Crystal, Theory, Remark, Grain-boundary energy γGB [J m⁻²]
asymmetric 69° grain boundary (-3 -7 5)/(3 -1 11) in L10 TiAl, DFT-PBEsol, not checked against measurements; sensitive to the k-points, 1.23
the (33-64) twin boundary in WC-type TaN, DFT-r2SCAN, not checked against measurements; a lower structure may exist, 3.595